Si-I, pair made of gallium on a lattice site and iron at an interstitial site, charge 0, spin 3/2, about C3v symmetry, nucleus: Fe with 9 Si at 2.44 to 2.80 Å and 1 Ga at 2.49 Å, part of the defect and with the most spin
functional: r2SCAN on HSE06 geometries
Voronoi spin population of the atom: 2.626 electrons

4H-SiC, silicon-site vacancy, 4H polytype, charge -1, spin 3/2, on the hexagonal site of Si, about C3v symmetry, nucleus: Si with 4 C at 1.89 Å, 4.66 Å from the atom with the most spin, mean of 3 alike
functional: HSE
Voronoi spin population of the atom: 0.004 electrons
integrated p spin density inside the atomic PAW sphere: 0.002 electrons
d-orbital spin population in the atom's PAW sphere: 0.001 electrons

monoclinic HfO2 in P21/c, W on Hf's site, charge -2, spin 1, about C1 symmetry, nucleus: W with 6 O at 2.03 to 2.36 Å, part of the defect and with the most spin
functional: PBEsol on HSE06 geometries
remark: this charge is never the stable one
Voronoi spin population of the atom: 1.385 electrons